compound; system; theory; remark; lowest segregation energy relative to an interstitial site in bulk MoSi2 (negative = favored) [eV]
interstitial H at the coincidence interface of tetragonal MoSi2(110) with Ru(0001); one solute per 1.24 nm² of interface, lattice-matched at 7:19 surface cells with a 4.2° twist, mismatch strain of 1.6% and 1.3% taken up by Ru; RPBE; "not checked against measurements; an idealized interface, with no sites tried inside the Ru"; -0.95
interstitial N at the coincidence interface of tetragonal MoSi2(110) with N-terminated TiN(111); solute coverage 1 atom per 0.71 nm², 4:9 coincidence cell, 0.1° rotation, TiN strained 0.9% and 0.6%; DFT (PBEsol); "not checked against measurements; an idealized interface, with no sites tried inside the TiN"; -2.89